Computed values

BiNbSe (space group C2/m) | r2SCAN meta-GGA | imaginary part of the interband dielectric function at 3 eV: 14 | imaginary part of the interband dielectric function at 5 eV: 9.5
Na2PuHf2Se6 (space group C2/m) | r2SCAN+rVV10 | Fermi-level DOS including spin-orbit effects: 0.35 per eV per atom
dipotassium trithionate (K2S3O6) (space group Pnma) | r2SCAN with spin–orbit coupling | E_g (r2SCAN+SOC): 4.05 eV
Mg5Ag5Zn2 (space group R-3m) | r2SCAN meta-GGA | average net Bader charge per Mg atom: 1.53 e | average net Bader charge per Ag atom: -1.36 e | average net Bader charge per Zn atom: -0.44 e